Crystal & Case & Theory & Remark & Result \\
\hline
amorphous organosilicate dielectric (SiCOH) averaging 0.67 methyl groups per silicon atom (simulated as Si₂₇C₁₈O₄₅H₅₄) & reaction Si-CH3 + NH3 → Si-NH2 + CH4 of one molecule with one Si-CH3 bond, one typical bond, r = 1.84 Å, θ(Si–C–X) = 109°/111°/113°, nearest neighbors of attacked Si: 3 O and 1 C, of leaving C: 3 H and 1 Si & r²SCAN+rVV10 & the glass is a bond-switching model & zero-point shift in the energy of the molecular precursor state at the bond (free gas and empty glass as reference) 0.07 eV; ΔE_ZPE at the TS (vs. free gas + empty glass) -0.06 eV; ZPE of products minus ZPE of reactants (free gas and empty glass as reactants, by-product removed to the gas phase) -0.01 eV \\
a-SiCN:H (39 at.% H, Si₃₆N₂₂C₂₈H₅₄) & reaction Si-CH3 + NH3 → Si-NH2 + CH4 of one molecule with one Si-CH3 bond, for one 1.86 Å Si–C bond selected for low transition-state energy, attacked Si coordinated by 2 N and 2 C, leaving C by 3 H and 1 Si, at 110°, 111° and 112° to the breaking bond & r²SCAN+rVV10 & the glass is a bond-switching model & zero-point shift in the energy of the molecular precursor state at the bond (free gas and empty glass as reference) 0.05 eV; ΔE_ZPE at the TS (vs. free gas + empty glass) -0.05 eV; ZPE of products minus ZPE of reactants (free gas and empty glass as reactants, by-product removed to the gas phase) 0.00 eV \\
amorphous phosphosilicate with a 1:8 phosphorus-to-silicon atom ratio (represented by Si₃₂P₄O₇₄) & reaction P-O + HF → P-F + H-O of one molecule with one P-O bond, attack on the P of an PO4 unit at one 1.58 Å bond chosen for a low saddle point, leaving O shared by 2 P with a bridging angle of 132° & r²SCAN+rVV10 & the glass is a bond-switching model; other bonds change too; the molecule is no longer intact at the start & zero-point shift in the energy of the molecular precursor state at the bond (free gas and empty glass as reference) 0.14 eV \\
amorphous SiC:H dielectric whose H atomic fraction is 42% (represented by Si₄₀C₄₄H₆₀) & reaction Si-Si + H2O → Si-OH + H-Si of one molecule with one Si-Si bond, at one 2.49 Å bond picked for a low product, with the attacked Si bonded to 1 H, 2 C and 1 Si, and the leaving Si to 3 C and 1 Si at angles of 98°, 107° and 135° to the bond & r²SCAN+rVV10 & the glass is a bond-switching model & zero-point shift in the energy of the molecular precursor state at the bond (free gas and empty glass as reference) 0.08 eV; ΔE_ZPE at the TS (vs. free gas + empty glass) 0.09 eV; ZPE correction to ΔE_rxn (relative to the separated gas molecule and glass) 0.06 eV \\
amorphous SiOCN with 11% H (modelled as Si40O40N18C10H14) & reaction Si-C + HF → Si-F + H-C of one molecule with one Si-C bond, at one 1.88 Å bond picked as typical, with the attacked Si bonded to 2 O, 1 N and 1 C, and the leaving C to 2 H and 2 Si at angles of 106°, 106° and 129° to the bond & r²SCAN+rVV10 & the glass is a bond-switching model & zero-point shift in the energy of the molecular precursor state at the bond (free gas and empty glass as reference) 0.08 eV; ΔE_ZPE at the TS (vs. free gas + empty glass) -0.04 eV; ZPE correction to ΔE_rxn (relative to the separated gas molecule and glass) 0.16 eV \\